hydroxylated α-quartz SiO2(10-10) with 7.6 vicinal silanols nm⁻², etch step (*O)2SiF2 + HCl(g) → (*O)SiClF2 + *OH (HCl breaking the Si-O back bond; once the site has reacted with 1 HF), simulation box with 1.31 nm² in-plane area / r2SCAN+rVV10 / final-state length of the newly formed Si–Cl bond 2.03 Å / final-state length of the newly formed O–H bond 0.98 Å